DFT results

Calculations on Ta3NbAu2 (Fmm2, No. 42) with r2SCAN meta-GGA yield a mean interatomic distance between tantalum and its 5 nearest neighbouring atoms of 2.786 Å.
With HSE06 hybrid DFT, we obtain for Ta3NbO6 (P-1, No. 2) a mean interatomic distance between tantalum and its 5 nearest neighbouring atoms of 2.092 Å.
Calculations on Hf2TaTiV4Ge4 (Amm2, No. 38) with r2SCAN meta-GGA yield a mean interatomic distance between tantalum and its 5 nearest neighbouring atoms of 2.675 Å.